crystal  system  functional  remark  energy of the heaped or upright form less the flat-lying form [eV]
a 6-atom Ni cluster on bare α-Al2O3(0001)  unreacted with the surface  rev-vdW-DF2  the same calculation in r2SCAN+rVV10 missed its lab check; the flat form isn't level  0.48